| Formula | Space group | Case | Theory | Remark | Result |
|---|---|---|---|---|---|
| (112̄0) rhombohedral ordered AlP₀.₅As₀.₂₅Sb₀.₂₅ surface | R3m | 8.1 Å slab | PBE | - | mean distance to the nearest neighbour 2.421 Å; distance between the film's outermost nuclei 7.396 Å; shortest distance between two atoms 2.334 Å |
| L12 TaCo₃ | Pm3̄m | neutral Co antisite on the Ta site, 32 atoms/cell | WC | - | net spin moment of the cell 7.781 μB; largest spin moment on one atom 1.815 μB |
| rhombohedral ordered In₀.₈Ga₀.₂Te | R3̄m | - | PW91 | - | energy of formation -0.31 eV per atom |
| hexagonal ordered W₀.₅Mo₀.₅SeTe | P6̄m2 | neutral Te antisite on the W site, 24-site supercell, all Δμ = 0 relative to the elemental phases | PET-MAD-S 1.6 (machine-learned potential) | doubtful: it includes the strain energy of another functional's geometry | defect formation energy 4.52 eV |
| tetragonal MgFe₂O₄ (magnesium ferrite) | I4₁/amd | neutral Mg antisite on the Fe site, 28-site supercell, all Δμ = 0 relative to the elemental phases | LAK | doubtful: it includes the strain energy of another functional's geometry | defect formation energy -1.38 eV |
| monoclinic Ta₆NbRu₅Cu₂ | Pm | neutral Cu antisite on the Ru site (site 5 of 5), 28-site supercell, all Δμ = 0 relative to the elemental phases | PBEsol | - | defect formation energy 1.17 eV |
| beta-TaNO | P21/c | P substituting for O, 1 in 8 | PBE | - | calculated gap between filled and empty levels 0.285 eV |
| Bi3Sb3Se4Te5 | - | sheet | LAK | doubtful | ionization potential 5.13 eV |